First-principles data

crystal, case, functional, remark, log10 of the forward rate constant from the adsorbed state (s⁻¹) at 250 °C
methyl-functionalized amorphous SiO2 (model of SiOCH) with 2.8 Si-CH3/nm² and 1.4 OH/nm², "reaction O-H* + SiHCl3 → O-SiCl3* + H2, 1.45 nm² cell, gas at 10 Pa", transition-state theory on HSE06-D3(BJ)//r2SCAN+rVV10, r2SCAN+rVV10 missed its lab check on sticking probabilities; one patch of a glass that a learned potential made; the slab may have a lower form; with estimated vibrations, -3.6
amorphous Si3N4 with 4.3 NH2 and 4.3 NH per nm², "reaction N-H* + HfCl4 → N-HfCl3* + HCl at a full inhibitor layer of butyltrihydroxysilane (bound by Si(nBu)(OH)3 + NH2* → SiC4H11O3* + NH3; 3.4 per nm²), less one molecule per cell,, 1.16 nm² cell, gas at 10 Pa", transition-state theory on ωB97M-V//r2SCAN+rVV10, not checked against measurements; an unconfirmed saddle; its edge-sharing tetrahedra may be unusually reactive; one patch of a glass that a learned potential made; the reference layer relaxed to a lower form; the slab has a lower form; with estimated vibrations, -4.0